* GaAlAsSb [P3m1]: PBE+D3 (remark: doubtful) elastic tensor component C44 26.16 GPa, Poisson's ratio (Hill) 0.282, Vickers hardness predicted by an empirical model 4.380 GPa, longitudinal acoustic velocity (polycrystalline average) 4.559 km s⁻¹, shear sound speed (polycrystalline) 2.511 km s⁻¹, Debye temperature from elastic wave velocities 279.6 K